Computed values

r2SCAN run on La3Pt2NiZnSn2 (Amm2), (110) surface, 7.8 Å film (remark: doubtful: the average over energy may be far from the value at the Fermi level itself, and can even change the other way) finished: average DOS within approximately ±0.2 eV of the Fermi level = 0.511 states/eV per atom
PET-OMat-S (machine-learned potential) run on HfAgZn (I4mm), neutral Zn vacancy, 27-atom cell, from the pure elements finished: E_form = 1.53 eV